Computed values

Pb6SSe2Te3 [P3m1] / GGA-PBEsol / volume 38.9 Å³/atom
cubic perovskite AlBiO3 [Pm-3m, no. 221] / GGA-PBEsol / volume 10.6 Å³/atom